r2SCAN on HSE06 geometries predicts that Sb substituting for N in AlN (charge -1, spin 1/2, about Cs symmetry, nucleus: N with 4 Al at 1.84 to 1.90 Å, 3.22 Å from the atom with the most spin) has a quadrupole coupling eQVzz/h of ¹⁴N of -0.30 MHz and a net spin on the atom (in its Voronoi cell) of 0.060 electrons.